First-principles data

## CaLaMnNbO6 (Pc, no. 7)
r2SCAN+U results
theoretical lowest direct bandgap: 2.45 eV
theoretical E_gap with SO coupling: 2.43 eV

## vanadium(III) fluoride (R-3c, no. 167)
r2SCAN+rVV10 results
total magnetic moment per atom: 0.5 μB/atom